- the reaction CH2N* → HCN* + H* on Mo(321): harmonic transition-state theory on r2SCAN+rVV10//rev-vdW-DF2 (remark: the same calculation in rev-vdW-DF2 missed its lab check on barriers) log10 of the rate constant of the forward reaction in s⁻¹ at 200 °C 7.2, log10 of the rate constant of the forward reaction in s⁻¹ at 300 °C 8.3, log10 of the rate constant of the forward reaction in s⁻¹ at 400 °C 9.1, log10 of the reverse rate constant in s⁻¹ at 300 °C, per site at unit coverages 2.9
- CH3N(CH2)NH2* → CH3N(CH)NH2* + H* on Ru(0001): harmonic transition-state theory on rev-vdW-DF2 (remark: this method missed its lab check on barriers) log10 of the rate constant of the forward reaction in s⁻¹ at 200 °C 9.0, log10 of the rate constant of the forward reaction in s⁻¹ at 300 °C 9.7, log10 of the rate constant of the forward reaction in s⁻¹ at 400 °C 10.2, log10 of the reverse rate constant in s⁻¹ at 300 °C, per site at unit coverages 7.1
- the reaction IrF6* + Zn* → IrF5* + ZnF* on Ir(111): harmonic transition-state theory on rev-vdW-DF2 (remark: this method missed its lab check on barriers) lg(k_f/s⁻¹) at 200 °C, site-normalised, unit coverages 12.1, lg(k_f/s⁻¹) at 300 °C, site-normalised, unit coverages 12.1, lg(k_f/s⁻¹) at 400 °C, site-normalised, unit coverages 12.1, log10 of the reverse rate constant in s⁻¹ at 300 °C, per site at unit coverages -2.1
- scission of surface-bound CCHCCHCHCHCO into surface-bound CHCHCHCCHC and CO on Rh(111): harmonic transition-state theory on rev-vdW-DF2 (remark: this method missed its lab check on barriers) log10 of the rate constant of the forward reaction in s⁻¹ at 200 °C 6.4, log10 of the rate constant of the forward reaction in s⁻¹ at 300 °C 7.8, log10 of the rate constant of the forward reaction in s⁻¹ at 400 °C 8.7, log10 of the reverse rate constant in s⁻¹ at 300 °C, per site at unit coverages 1.8